Computed values

barium magnesium germanide BaMg3Ge2 (No. 12), (100) surface, outermost layer Mg, subsurface Ge and Ba and, on the other side, outermost layer Mg, subsurface Ge and BaMg; r2SCAN; average surface energy 0.65 J m-2; azimuthally averaged mean surface stress (tensile > 0) -0.1 N/m
scandium hafnium germanide ScHfGe2 (No. 38), (111) surface, outermost layer Ge, subsurface Hf and, on the other side, outermost layer Ge, subsurface Sc; r2SCAN; average surface energy 1.18 J m-2; azimuthally averaged mean surface stress (tensile > 0) 2.3 N/m
Sc2ZrCu intermetallic (No. 123), (001) surface, outermost layer Sc, subsurface Cu and, on the other side, outermost layer Zr, subsurface Sc; r2SCAN; average surface energy 1.50 J m-2; azimuthally averaged mean surface stress (tensile > 0) 1.0 N/m
ScPtIn intermetallic (No. 189), (11-20) surface, outermost layer In, subsurface 2 Sc and, on the other side, outermost layer 2 In, subsurface 3 Pt; r2SCAN; average surface energy 1.50 J m-2; azimuthally averaged mean surface stress (tensile > 0) 1.4 N/m
barium gadolinium cobalt oxide BaGdCo2O5 (No. 123), (001) surface, outermost layer Co, subsurface 2 O and, on the other side, outermost layer BaO, subsurface Co; r2SCAN; average surface energy 0.84 J m-2; azimuthally averaged mean surface stress (tensile > 0) 1.8 N/m
hafnium cobalt silicide Hf2Co3Si4 (No. 60), (001) surface, outermost layer a half-occupied layer of Hf, subsurface Si; r2SCAN; average surface energy 2.31 J m-2; azimuthally averaged mean surface stress (tensile > 0) 1.0 N/m
SnHgCuAgS4(103) (No. 82), outermost layer a half-occupied layer of Ag, subsurface S; r2SCAN; average surface energy 0.46 J m-2; azimuthally averaged mean surface stress (tensile > 0) 0.3 N/m
niobium sulfide Nb3S5 (No. 1), (21-2) surface, outermost layer NbS5, subsurface 5 Nb and, on the other side, outermost layer 5 S, subsurface 5 Nb; r2SCAN; average surface energy 1.33 J m-2; azimuthally averaged mean surface stress (tensile > 0) 0.5 N/m